First-principles data

Compound, Symmetry, Case, Method, Ionization energy [eV]
Bi2Cl2F2O(100) surface, P-1, -, r²SCAN+rVV10, 7.7
SiNBr, Pca21, (010) surface, r²SCAN+D4, 6.8